| crystal | symmetry | case | method | result |
|---|---|---|---|---|
| ⅓ Br + ⅓ I + ⅓ NC on the Si face of 3C-SiC(111) | - | - | VASP (PBE) | grafting energy 0.409 eV per site |
| BaLaRh2Si2 | P4mm | - | r²SCAN+rVV10 | density 5.93 g/cm³; energy above competing phases 70 meV/atom; cohesive energy 5.50 eV/atom; states at Fermi level 0.52 per eV per atom |
| wurtzite-derived Zn3WN4 | - | - | r2SCAN | net magnetic moment 0.00 μB per atom |
| CuGaO2, doped with 10^19.6 cm⁻³ Zn, grown at 600 °C with anion share 0.6 and copper share 1 | - | - | Our DFT code (r²SCAN) | log10 of the holes per cm³ 18.89; acceptor level 0.452 eV; supersaturation -0.295 eV |
| Cs2ZnO2 | I4/mmm | - | the study of doping limits (r²SCAN, against HSE06's band edges) | p-type doping limit above the valence-band top 0.56 eV; n-type doping limit below the conduction-band bottom -0.25 eV |
| Cs2CuI3 | Cmcm | Cs-site Ba (Ba_{Cs}) | HSE06 | defect's acceptor level by HSE06, above the valence-band top 3.79 eV |
| K2PdH4 | I4/mmm | - | r²SCAN+rVV10 | calculated band gap 3.00 eV |
| 4H-GaN drift region 40 µm thick with a doping level of 2 × 10¹⁵ cm⁻³ | - | - | Golden-rule ionisation rates on PBE orbitals with energies corrected to HSE06 | holes' ionisation threshold 4.31 eV |
| NdThAl4 | P6/mmm | - | r2SCAN | formation energy -0.51 eV per atom |
| NiH | Fm-3m | (111) surface, no spin | r2SCAN | work function 5.23 eV |
| EuMg2 | P6_3/mmc | - | PBEsol | energy to lift an f electron into the empty bands, in the Hubbard-I limit 1.0 eV |
| Th2Al2C3 | Pnnm | - | r²SCAN+rVV10 | formation energy -0.47 eV per atom |